First-principles data

Calculations on tetragonal Cu₂MgGeSe₄ (I-42m) with derived from AMSET without the carriers' screening of phonons (r2SCAN's bands fitted to HSE06's, with spin-orbit coupling), and from the phonons' Boltzmann equation (r2SCAN+rVV10) yield a dimensionless figure of merit at 600 K, optimised over electron concentration, with the phonon thermal conductivity scaled from 300 K of 0.2. With Meep, on r2SCAN, we obtain for monoclinic Zr₃Ni₄As₄ (zirconium nickel arsenide) (Pm) a wire-grid extinction ratio (ER) at λ = 248 nm of 33.5 dB and a wire-grid polarizer transmittance at 248 nm of 44 %. With r2SCAN meta-GGA, we obtain for monoclinic Mg₃Al₁₄O₂₄ (magnesium aluminum oxide) (Cm) a G of 111 GPa and a modulus of elasticity in tension of 281 GPa. With DFT (PBEsol), we obtain for triclinic copper metavanadate (P-1) a G of 29 GPa and a modulus of elasticity in tension of 70 GPa.